At the r²SCAN+rVV10 level, MoOCl4 adsorbed on a full inhibitor layer of aniline (bound by aniline → C6H6N* + ½ H2; 2.0 per nm²), less one molecule per cell, on clean tungsten (110) surface (surface cell area 1.48 nm²) (remark: not checked against measurements) shows a molecular adsorption energy (negative if bound) of -6.93 eV.
According to HSE06-D3(BJ)//r²SCAN+rVV10, trimethoxy(propyl)silane adsorbed on methylated amorphous SiO2 (a model of SiOCH), with 2.8 Si-CH3 and 1.4 OH per nm² (1.45 nm² cell) (remark: not checked against measurements; one patch of a glass that a learned potential made; the slab may have a lower form) has a molecular adsorption energy (negative if bound) of -1.11 eV.
According to HSE06-D3(BJ)//r²SCAN+rVV10, (dimethylamino)trimethylsilane adsorbed on amorphous Al2O3 with 7.2 F per nm² (1.11 nm² cell) (remark: not checked against measurements; one patch of a glass that a learned potential made; the slab has a lower form) has a molecular adsorption energy (negative if bound) of -1.92 eV.
According to rev-vdW-DF2//r²SCAN+rVV10, bis(cyclopentadienyl)dihydridomolybdenum adsorbed on clean TiN(100) surface (surface cell area 1.16 nm²) (remark: not checked against measurements; crowded by its periodic images; the adsorbed molecule has a nearly broken bond) has a molecular adsorption energy (negative if bound) of -1.79 eV.
According to r²SCAN+rVV10, trichloro(cyclopentadienyl)hafnium adsorbed on clean ruthenium (0001) surface (surface cell area 1.01 nm²) (remark: the adsorbed molecule has a nearly broken bond) has a molecular adsorption energy (negative if bound) of -3.56 eV.
At the r²SCAN+rVV10 level, (cyclopentadienyl)tris(dimethylamido)hafnium adsorbed on a full inhibitor layer of acetylacetone (enol) (bound by Hacac → C5H7O2* + ½ H2; 2.7 per nm²), less one molecule per cell, on bare Cu(111) (1.48 nm² cell) (remark: not checked against measurements) shows a molecular adsorption energy (negative if bound) of -1.14 eV.
According to ωB97M-V//r²SCAN+rVV10, methoxo(methyl)bis(methylcyclopentadienyl)hafnium adsorbed on a full inhibitor layer of (dimethylamino)trimethylsilane (bound by SiMe3(NMe2) + H* → SiC3H9* + C2H7N; 2.5 per nm²), less one molecule per cell, on a-HfO2 slab with 6.7 surface OH per nm² (surface cell area 1.19 nm²) (remark: not checked against measurements; one patch of a glass that a learned potential made) has a molecular adsorption energy (negative if bound) of -1.35 eV.
At the ωB97M-V//r²SCAN+rVV10 level, HfCl4 adsorbed on a full inhibitor layer of butyltrihydroxysilane (bound by Si(nBu)(OH)3 + NH2* → SiC4H11O3* + NH3; 3.4 per nm²), less one molecule per cell, on amorphous Si3N4 surface with 4.3 NH2 nm⁻² and 4.3 NH nm⁻² (surface cell area 1.16 nm²) (remark: not checked against measurements; one patch of a glass that a learned potential made; the reference layer relaxed to a lower form; the slab has a lower form) shows a molecular adsorption energy (negative if bound) of -1.95 eV.